Computed values

Formula; System; Method; Remark; Core-level Hf 4f7/2 binding-energy shift (relative to the substrate's own line) [eV]
a-HfO2 (6.7 OH/nm²); "surface Hf atom (bonded to 6 O, and to F of the adsorbate; 3.1 Å below the adsorbate-free surface's top heavy atom) beside intact adsorbed MoF6, adsorbate coverage of 0.84 per nm²"; HSE06 ΔSCF on r²SCAN+rVV10 geometries; "its lab check passed, but had no case like this; one small patch, and a learned potential made the glass; partly dissociated, with a bond stretched by over 18%; a bond of the surface opens; less sure for a transition metal in a compound"; 0.77